DFT results

Fe2ZnGa intermetallic (#123) by DFT-r2SCAN → states at the Fermi level 0.52 per eV per atom
calcium nickel rhodium antimonide (Ca2Ni3RhSb4) (#115) by DFT-r2SCAN → plasma frequency 3.91 eV, rms Fermi velocity 4.32 ×10⁵ m/s, resistivity times mean free path 15.1 ×10⁻¹⁶ Ω m², lowest plasma frequency 2.75 eV, highest plasma frequency 4.37 eV, resistivity times mean free path along best axis 12.0 ×10⁻¹⁶ Ω m²
C9H15NO8 (#4) by r2SCAN+rVV10 → volume 8 Å³ per atom
Np1 Rb1 Se1 Te1 (#160) by r2SCAN+rVV10 shifted to the HSE06 gap → refractive index at long wavelengths 2.44, electronic permittivity 5.95, refractive index at 589 nm 2.84, birefringence at long wavelengths 0.300, birefringence at 589 nm 0.712, onset of direct absorption at 1 per μm 1.86 eV
stannite-type copper iron tin selenide by r2SCAN shifted to the HSE06 gap → calculated onset above band gap 0.04 eV, onset of direct absorption at 10 per μm 1.48 eV, direct absorption at 589 nm 42 per μm, efficiency of an ideal solar cell 0.5 μm thick by direct absorption 30.8 %
rubidium sodium thallium phosphide (Rb2NaTlP2) (#72) by DFT-HSE06 → calculated band gap 1.3 eV
YZr2In intermetallic (#63) by DFT-r2SCAN → interband ε2 (0.5 eV) 62, interband ε2 (0.75 eV) 51, interband ε2 (1 eV) 39, interband ε2 (1.25 eV) 28, interband ε2 (1.5 eV) 24, interband ε2 (2 eV) 13
V2SiO7 (P63/m) by DFT-r2SCAN → nearest neighbours (V–O) 1.69 Å, nearest neighbours (Si–O) 1.77 Å